First-principles data

CsZnScTe3 in Cmcm
functional: r2SCAN meta-GGA
bulk modulus: 22 GPa